At the PBEsol level, NbCrN2 (space group Pmm2) (+2.4% uniaxial strain along [001]) shows a longest distance from N to its first shell of neighbours of 2.178 Å and a mean transverse strain of -0.452 %. According to LDA+U, rhombohedral LaCo3B4O12 (space group R32, #155) has a volume of 8.9 Å³/atom. At the PBE level, hexagonal Cu2SnBi (space group P-6m2, #187) shows a volume of 20.8 Å³/atom. At the MACE-MPA-0 (machine-learned potential) level, L10 NiFe (biaxially strained by -1.2% in the (001) plane) shows an energy relative to the unstrained cell of 3.024 meV/atom and a mean in-plane stress, positive in tension of -3.632 GPa. At the PBE+D3(BJ) level, BeCd4Zn3Te8 (space group Pm) (-1% biaxial strain in the (100) plane) shows an electron effective mass of 0.12 m_e. At the r2SCAN level, rhombohedral ordered GaP0.2As0.8 (space group R3m, #160) (biaxially strained by +1% in the (0001) plane) shows a hole mass (harmonic mean over directions) of 0.140 m_e. At the PBE level, monoclinic Ta3VSe10 (space group Cm, #8) (+2% equibiaxial strain in (001), other strain components zero) shows a density of states within about 0.4 eV of the Fermi level of 0.545 states/eV per atom, an energy relative to the unstrained cell of 6.518 meV/atom and a mean in-plane stress, positive in tension of 1.559 GPa. At the HSE06 level, a two-dimensional crystal of indium monoselenide (biaxially strained in plane by +0.5%) shows a calculated band gap of 2.14 eV. According to PBEsol, trigonal TaWC (space group P3m1, #156) has a resistivity times mean free path, ρλ (in the basal plane) of 11.62 10⁻¹⁶ Ω m² and a resistivity times mean free path, ρλ (along c) of 9.931 10⁻¹⁶ Ω m². According to B3LYP, tetragonal Hf2ZrSiO8 (space group I-4m2, #119) has a calculated smallest direct gap of 6.249 eV. According to LDA, monoclinic ScTi4TaGa8 (space group C2/m, #12) (-3% [001] uniaxial strain, lateral dimensions fixed) has a density of states within about 0.4 eV of the Fermi level of 0.662 states/eV per atom. At the mBJ level, trigonal PbCdTe2 (space group P3m1, #156) (at p = 1 GPa) shows an electron effective mass of 0.36 m_e.